{"compound": "gas-phase ion-pair formation e⁻ + TeMe(NiPr2) → Te(NiPr2)⁺ + CH3⁻ + e⁻", "method": "ωB97M-V//ωB97X-D3(BJ)", "remark": "not checked against measurements; a ground state's spin is unsure; spin-contaminated", "thermochemical threshold energy at 0 K [eV]": 9.17}
{"compound": "the gas-phase dissociative electron attachment e⁻ + SnMe2(CF3) → SnMe(CF3)⁻ + CH3", "method": "CCSD(T)//ωB97X-D3(BJ)", "remark": "not checked against measurements", "thermochemical threshold energy at 0 K [eV]": 0.07}
{"compound": "gas-phase dissociative ionization e⁻ + CoCp(CO)(OH2) → Co(CO)(OH2)⁺ + Cp + 2 e⁻", "method": "PBE0-D3(BJ)//ωB97X-D3(BJ)", "remark": "not checked against measurements; a ground state's spin is unsure", "thermochemical threshold energy at 0 K [eV]": 9.02}
{"compound": "gas-phase dissociative ionization e⁻ + Cu(acac)(C2Me2) → Cu(C2Me2)⁺ + acac + 2 e⁻", "system": "C2Me2: 2-butyne, acac: acetylacetonato", "method": "B2GP-PLYP-D3(BJ)//ωB97X-D3(BJ)", "remark": "not checked against measurements", "thermochemical threshold energy at 0 K [eV]": 10.51}
{"compound": "gas-phase dissociative electron attachment e⁻ + PtMe2(PMe3) → PtMe2⁻ + PMe3", "method": "PBE0-D3(BJ)//ωB97X-D3(BJ)", "remark": "not checked against measurements", "thermochemical threshold energy at 0 K [eV]": 0.97}
{"compound": "gas-phase dissociative ionization e⁻ + Ta(NMe2)2 → Ta(NMe2) + NMe2⁺ (rearranged) + 2 e⁻", "method": "B2GP-PLYP-D3(BJ)//ωB97X-D3(BJ)", "remark": "not checked against measurements; spin-contaminated", "thermochemical threshold energy at 0 K [eV]": 9.81}
{"compound": "the gas-phase dissociative electron attachment e⁻ + GaCl3(SMe2) → GaCl2(SMe2) + Cl⁻", "method": "CCSD(T)//ωB97X-D3(BJ)", "remark": "not checked against measurements", "thermochemical threshold energy at 0 K [eV]": 0.92}
{"compound": "gas-phase dissociative electron attachment e⁻ + Ti(GeH3)(NMe2)3 → Ti(GeH3)(NMe2)2⁻ + NMe2", "method": "ωB97M-V//ωB97X-D3(BJ)", "remark": "not checked against measurements", "thermochemical threshold energy at 0 K [eV]": 2.51}